* monoclinic Na3Au3H4F2 (Cm): vdW-DF2 hole effective mass (harmonic mean over directions) 2.551 m_e
* rhombohedral ZnAl4As4Se (R3m): LAK (remark: doubtful: it includes the strain energy of another functional's geometry) formation enthalpy -0.64 eV/atom
* tetragonal MgPt2Ga (P4/mmm): BLYP (remark: doubtful: it includes the strain energy of another functional's geometry) formation enthalpy -0.71 eV/atom
* triclinic AlPOS3 (P1): r2SCAN meta-GGA (remark: doubtful: two programs disagree under PBEsol) hole effective mass (harmonic mean over directions) 1.519 m_e